Computed values

AlGa₂Pd₄Y [R3̄m, #166] | DFT (r2SCAN) | Ga 4p electron count per atom (filled states): 2.3 | occupied Ga 4p band centre relative to EF: -3.30 eV | Al 3p electron count per atom (filled states): 2.0 | occupied Al 3p band centre relative to EF: -4.57 eV